Calculated properties

Formula; System; Functional; Remark; Result
reaction N2H4* → 2 NH2* on Ir(111) precovered with 1.2 (MeCp) per nm²; slab cell with a surface area of 1.61 nm²; harmonic transition-state theory on RPBE//rev-vdW-DF2; any barrier to entering the layer is left out; log10 of the reactive sticking coefficient at 300 °C, neglecting site blocking by the layer -2.8
gaseous WCl5⁺; singlet, cation of: tungsten pentachloride; ωB97X-D3(BJ); -; "Hirshfeld charge q(W) 0.67 e; minimum Hirshfeld charge on a single Cl atom 0.03 e; Hirshfeld charge of the most positive chlorine atom 0.09 e"
amorphous Si3N4 with 4.3 NH2 and 4.3 NH per nm²; "reaction [C4H7O2]* + MoO2Cl2 → Cl* + [C4H7O2]MoO2Cl at a full inhibitor layer of butanoic acid (bound by nPrCOOH + NH2* → C4H7O2* + NH3; 4.3 per nm²), 1.16 nm² cell"; optB88-vdW//r2SCAN+rVV10; "not checked against measurements; its edge-sharing tetrahedra may be unusually reactive; one patch of a glass that a learned potential made; other bonds change too; the slab has a lower form"; energy of the separated products relative to the separated reactants 0.90 eV
clean tungsten (110) surface; "Mo(CO)6 adsorbed on a full inhibitor layer of benzenethiol (bound by PhSH → C6H5* + S* + ½ H2; 2.0 per nm²), less one molecule per cell,, surface cell area 1.48 nm², p = 10 Pa"; transition-state theory on optB88-vdW//r2SCAN+rVV10; "not checked against measurements; with estimated vibrations"; log₁₀ of the equilibrium fractional surface coverage of the undissociated molecule at 250 °C, reactions excluded -8.7